{"formula": "Mn7S3Te4", "sg": "Imm2", "xc": "hybrid DFT (HSE06)", "remark": "not the ground state", "total magnetic moment per atom [μ_B/atom]": 2.50}
{"formula": "NiCo4", "sg": "Immm", "case": "(100)-plane biaxial strain: -1.2%", "xc": "DFT (LDA)", "total magnetic moment per atom [μ_B/atom]": 1.38}
{"formula": "SnZn2Se3S", "sg": "Cm", "xc": "DFT-PBEsol", "direction-averaged hole mass mh (harmonic mean) [m₀]": 0.281, "Voigt–Reuss–Hill shear modulus [GPa]": 21.80, "E_Hill [GPa]": 54.55, "ω_max(Γ) of the simulation cell [cm^-1]": 317.6, "enthalpy of mixing ΔH_mix from the I-42m end members Zn2SnSe4 and Zn2SnS4 [meV per atom]": 2.482, "VRH Poisson's ratio": 0.251}
{"formula": "rock-salt tantalum carbide", "sg": "Fm-3m", "case": "+3% [111] uniaxial strain", "xc": "optB88-vdW", "remark": "doubtful", "strain-induced change in total energy [meV per atom]": 13.18}
{"formula": "Al2V6Nb3Ta", "sg": "R3m", "xc": "PET-OMat-S (machine-learned potential)", "polycrystalline transverse sound velocity [km/s]": 2.864, "Debye temperature from elastic constants [K]": 385.1}
{"formula": "AuScBa2O4", "sg": "P4/mmm", "xc": "DFT (LDA)", "elastic modulus C13 [GPa]": 52.93, "elastic modulus C33 [GPa]": 258.8, "elastic modulus C44 [GPa]": 12.19, "VRH Poisson's ratio": 0.347}
{"formula": "GaCsPH", "sg": "P3m1", "xc": "DFT (LDA)", "Debye temperature from elastic constants [K]": 288.3}
{"formula": "GePTe3", "sg": "R-3", "case": "(0001)-plane biaxial strain: -1.5%", "xc": "PET-OMAD-S+D3(BJ) (machine-learned potential)", "strain-induced change in total energy [meV per atom]": 3.082, "mean in-plane normal stress in the tension-positive convention [GPa]": -1.287}
{"formula": "Hg3Cd3Se2S4", "sg": "Cm", "xc": "DFT-PBEsol", "heat of formation [eV atom⁻¹]": -0.40}
{"formula": "BiTaTi2", "sg": "P4/mmm", "xc": "PET-OMat-S (machine-learned potential)", "elastic modulus C44 [GPa]": 58.77, "VRH Poisson's ratio": 0.308, "longitudinal sound velocity vl (polycrystalline) [km/s]": 4.202, "polycrystalline transverse sound velocity [km/s]": 2.215, "Debye temperature from elastic constants [K]": 275.8}
{"formula": "ZnCd5Se2Te4", "sg": "P3m1", "xc": "DFT (r2SCAN)", "theoretical direct gap Eg,dir [eV]": 0.757}
{"formula": "La6Sb3SeS2", "sg": "C2/m", "xc": "DFT (r2SCAN)", "volumetric mass density [g cm⁻³]": 5.952, "mean distance to the closest neighbouring atom [Å]": 3.115, "unit-cell parameter a [Å]": 14.07, "b-axis length [Å]": 6.301, "unit-cell edge length c [Å]": 8.897, "conventional unit-cell parameter β [degrees]": 108.3}
{"formula": "Al2NP", "sg": "P3m1", "xc": "DFT-PBEsol", "lowest ω_opt(Γ) (< 0 if imaginary) [cm^-1]": 74.62}
{"formula": "Fe4Re", "sg": "I4/mmm", "xc": "DFT (r2SCAN)", "volumetric mass density [g cm⁻³]": 11.18, "mean distance to the closest neighbouring atom [Å]": 2.491, "unit-cell parameter a [Å]": 2.885, "unit-cell edge length c [Å]": 14.62, "average Re-site bond length (8 nearest neighbors) [Å]": 2.556}
{"formula": "ordered Cd0.5Hg0.5O", "sg": "P4/mmm", "xc": "PET-OMAD-S (machine-learned potential)", "ω_max(Γ) of the simulation cell [cm^-1]": 351.1, "enthalpy of mixing ΔH_mix from the Fm-3m end members CdO and HgO [meV per atom]": 6.687}
{"formula": "ordered Ba0.75Ca0.25Te", "sg": "Cmmm", "case": "(001)-plane biaxial strain: -1%", "xc": "DFT (r2SCAN)", "low-frequency dielectric constant": 12.4}
{"formula": "SnCd3S2Se2", "sg": "R3m", "xc": "PET-MAD-S 1.6 (machine-learned potential)", "volume per atom [A^3/atom]": 22.5}
{"formula": "Al3Ga2InAs4Sb2", "sg": "Cm", "xc": "DFT (r2SCAN)", "volumetric mass density [g cm⁻³]": 4.717, "mean distance to the closest neighbouring atom [Å]": 2.511, "unit-cell parameter a [Å]": 15.50, "b-axis length [Å]": 4.167, "unit-cell edge length c [Å]": 9.957, "conventional unit-cell parameter β [degrees]": 105.9}
{"formula": "Li2LaScTe4", "sg": "P2/m", "case": "on the lattice of Li2LaYTe4", "xc": "HISS", "theoretical direct gap Eg,dir [eV]": 1.903}
{"formula": "LiAsSe2", "sg": "R3m", "xc": "hybrid DFT (HSE06)", "volumetric mass density [g cm⁻³]": 4.766, "mean distance to the closest neighbouring atom [Å]": 2.704, "unit-cell parameter a [Å]": 3.792, "unit-cell edge length c [Å]": 20.12, "average Li-site bond length (6 nearest neighbors) [Å]": 2.839}
{"formula": "BeMg3Se4", "sg": "I-42m", "xc": "PBEsol+D3(BJ)", "volume per atom [A^3/atom]": 22.8}
{"formula": "Hg4Pb2Se3S3", "sg": "P1", "case": "(001)-plane biaxial strain: +3%", "xc": "DFT (r2SCAN)", "distance from sulfur to the furthest atom in its first coordination sphere [Å]": 3.052}
{"formula": "RbKO", "sg": "F-43m", "xc": "DFT (LDA)", "volume per atom [A^3/atom]": 21.6}
{"formula": "NaHSe (sodium hydrogen selenide)", "sg": "P21/m", "xc": "DFT-PBEsol", "bulk modulus B0 [GPa]": 20}